DFT (r2SCAN) predicts that orthorhombic PtPdB (Pmn2₁, no. 31) has a quadrupole coupling size (B) of 0.457 MHz and a highest NQR line (B) of 0.263 MHz.

DFT (r2SCAN) gives hexagonal Zn₃Pt₂Ca (P6/mmm, no. 191) a quadrupole coupling size (Zn) of 28.1 MHz and a highest NQR line (Zn) of 8.13 MHz.

r²SCAN+rVV10 predicts that RbGaCl3 (P21/c) has a quadrupole coupling size (Ga) of 39.2 MHz and a highest NQR line (Ga) of 19.9 MHz.

DFT (r2SCAN) predicts that orthorhombic Ti₂ZrGe (Cmcm, no. 63) has a quadrupole coupling size (Ge) of 6.32 MHz and a highest NQR line (Ge) of 1.04 MHz.

r²SCAN+rVV10 gives orthorhombic ScCs₃Sb₂ (Ibam, no. 72) a quadrupole coupling size (Sb) of 77.5 MHz and a highest NQR line (Sb) of 22.6 MHz.

DFT (r2SCAN) predicts that tetragonal Pd₅LaCaAs₂ (P4/mmm, no. 123) has a quadrupole coupling size (La) of 24.6 MHz, a highest NQR line (La) of 5.28 MHz, a field gradient Vzz (As) of 18.2 ×10²¹ V/m², a field gradient's asymmetry (As) of 0.00, a quadrupole coupling size (As) of 137 MHz and a highest NQR line (As) of 68.3 MHz.

DFT (r2SCAN) predicts that orthorhombic Sn₃InMg (Ama2, no. 40) has a quadrupole coupling size (In) of 158 MHz and a highest NQR line (In) of 26.3 MHz.

DFT (r2SCAN) gives monoclinic GaCuNb (P2₁/m, no. 11) a quadrupole coupling size (Cu) of 2.19 MHz, a highest NQR line (Cu) of 1.21 MHz, a field gradient Vzz (Ga) of 6.52 ×10²¹ V/m², a field gradient's asymmetry (Ga) of 0.25, a quadrupole coupling size (Ga) of 27.0 MHz and a highest NQR line (Ga) of 13.6 MHz.

DFT (r2SCAN) predicts that orthorhombic GaAsO₄ (C222₁, no. 20) has a quadrupole coupling size (As) of 11.5 MHz and a highest NQR line (As) of 6.05 MHz.

r²SCAN+rVV10 predicts that CsGdCdS3 (Cmcm) has a quadrupole coupling size (Gd) of 241 MHz, a highest NQR line (Gd) of 133 MHz, a field gradient Vzz (Cd) of -8.95 ×10²¹ V/m² and a field gradient's asymmetry (Cd) of 0.12.

r²SCAN+U gives monoclinic Ga₂MnNa₂O₆ (C2/m, no. 12) a quadrupole coupling size (Mn) of 10.6 MHz, a highest NQR line (Mn) of 2.82 MHz, a field gradient Vzz (Ga) of 3.24 ×10²¹ V/m², a field gradient's asymmetry (Ga) of 0.27, a quadrupole coupling size (Ga) of 13.4 MHz and a highest NQR line (Ga) of 6.78 MHz.

r²SCAN+rVV10 predicts that hexagonal Sr₃Ba₃Sb₂As₄ (P6̄2m, no. 189) has a quadrupole coupling size (Sr) of 11.4 MHz, a highest NQR line (Sr) of 1.87 MHz, a field gradient Vzz (Sb) of 45.3 ×10²¹ V/m², a field gradient's asymmetry (Sb) of 0.00, a quadrupole coupling size (Sb) of 595 MHz and a highest NQR line (Sb) of 178 MHz.

DFT (r2SCAN) predicts that hexagonal ordered Ba₀.₅Sr₀.₅In₂ (P6̄m2, no. 187) has a quadrupole coupling size (Sr) of 4.38 MHz and a highest NQR line (Sr) of 0.729 MHz.

DFT (r2SCAN) predicts that trigonal TiZr₂C₃ (P3̄m1, no. 164) has a quadrupole coupling size (Ti) of 2.32 MHz and a highest NQR line (Ti) of 0.497 MHz.

DFT (r2SCAN) predicts that HfNb2Ge2 (P4/mbm) has a quadrupole coupling size (Nb) of 17.2 MHz, a highest NQR line (Nb) of 2.86 MHz, a field gradient Vzz (Ge) of 5.32 ×10²¹ V/m², a field gradient's asymmetry (Ge) of 0.62, a quadrupole coupling size (Ge) of 25.2 MHz and a highest NQR line (Ge) of 4.07 MHz.

r²SCAN+rVV10 gives Cs2SrCaBi2 (P-4m2) a quadrupole coupling size (Sr) of 23.1 MHz, a highest NQR line (Sr) of 3.85 MHz, a field gradient Vzz (Ca) of 1.54 ×10²¹ V/m², a field gradient's asymmetry (Ca) of 0.00, a quadrupole coupling size (Ca) of 1.52 MHz and a highest NQR line (Ca) of 0.326 MHz.

DFT (r2SCAN) gives tetragonal Ir₃MgLa₂Si₄ (P4̄m2, no. 115) a quadrupole coupling size (Mg) of 2.30 MHz and a highest NQR line (Mg) of 0.691 MHz.

DFT (r2SCAN) gives orthorhombic GaScMgS₄ (Imma, no. 74) a quadrupole coupling size (Sc) of 7.42 MHz, a highest NQR line (Sc) of 1.55 MHz, a field gradient Vzz (Ga) of -2.18 ×10²¹ V/m², a field gradient's asymmetry (Ga) of 0.86, a quadrupole coupling size (Ga) of 9.03 MHz and a highest NQR line (Ga) of 5.04 MHz.

r²SCAN+U gives tetragonal NiCuRb₂Cl₆ (I4/mmm, no. 139) a quadrupole coupling size (Cu) of 68.3 MHz, a highest NQR line (Cu) of 34.1 MHz, a field gradient Vzz (Ni) of -9.01 ×10²¹ V/m², a field gradient's asymmetry (Ni) of 0.00, a quadrupole coupling size (Ni) of 35.3 MHz and a highest NQR line (Ni) of 17.6 MHz.

DFT (r2SCAN) gives Sr2LuIrO6 (P21/c) a quadrupole coupling size (Lu) of 143 MHz and a highest NQR line (Lu) of 29.5 MHz.

DFT (r2SCAN) predicts that NbRuGa (P-62m) has a quadrupole coupling size (Ga) of 28.5 MHz and a highest NQR line (Ga) of 14.3 MHz.

DFT (r2SCAN) gives La2Rh4PtB4 (Fmmm) a quadrupole coupling size (B) of 0.471 MHz and a highest NQR line (B) of 0.239 MHz.

r²SCAN+rVV10 gives MgAl2Cl8 (C2/c) a quadrupole coupling size (Al) of 6.27 MHz and a highest NQR line (Al) of 1.82 MHz.

r²SCAN+U predicts that cubic PuCrBa₂O₆ (Fm3̄m, no. 225) has a quadrupole coupling size (Cr) of 0.078 MHz, a highest NQR line (Cr) of 0.039 MHz, a field gradient Vzz (O) of 4.70 ×10²¹ V/m², a field gradient's asymmetry (O) of 0.08, a quadrupole coupling size (O) of 2.91 MHz and a highest NQR line (O) of 0.871 MHz.

DFT (r2SCAN) gives orthorhombic Al₄Ca₂Sr (Immm, no. 71) a quadrupole coupling size (Ca) of 0.932 MHz and a highest NQR line (Ca) of 0.187 MHz.

r²SCAN+U gives tetragonal MoTa₂O₆ (P4₂/mnm, no. 136) a quadrupole coupling size (Mo) of 4.70 MHz and a highest NQR line (Mo) of 1.40 MHz.

r²SCAN+U predicts that trigonal Ru₂CoSr₃O₉ (P3̄m1, no. 164) has a quadrupole coupling size (Ru) of 8.83 MHz and a highest NQR line (Ru) of 2.63 MHz.

DFT (r2SCAN) gives monoclinic ZnSrF₄ (P2₁/c, no. 14) a quadrupole coupling size (Zn) of 3.11 MHz and a highest NQR line (Zn) of 0.829 MHz.

DFT (r2SCAN) gives MgHfZn4 (P6/mmm) a quadrupole coupling size (Hf) of 474 MHz, a highest NQR line (Hf) of 102 MHz, a field gradient Vzz (Zn) of 7.64 ×10²¹ V/m², a field gradient's asymmetry (Zn) of 0.00, a quadrupole coupling size (Zn) of 22.5 MHz and a highest NQR line (Zn) of 6.76 MHz.

DFT (r2SCAN) predicts that rhombohedral AlPt₃Ca₂ (R3̄m, no. 166) has a quadrupole coupling size (Al) of 8.28 MHz and a highest NQR line (Al) of 2.48 MHz.

r²SCAN+U predicts that trigonal MoBaRbF₆ (P3̄1c, no. 163) has a quadrupole coupling size (Ba) of 84.9 MHz, a highest NQR line (Ba) of 42.4 MHz, a field gradient Vzz (Mo) of 3.08 ×10²¹ V/m², a field gradient's asymmetry (Mo) of 0.00, a quadrupole coupling size (Mo) of 1.64 MHz and a highest NQR line (Mo) of 0.491 MHz.

DFT (r2SCAN) gives orthorhombic ZnIr₂RuMg₂Y₃ (Amm2, no. 38) a quadrupole coupling size (Ru) of 45.9 MHz, a highest NQR line (Ru) of 13.2 MHz, a field gradient Vzz (Zn) of 2.44 ×10²¹ V/m², a field gradient's asymmetry (Zn) of 0.59, a quadrupole coupling size (Zn) of 7.19 MHz and a highest NQR line (Zn) of 2.03 MHz.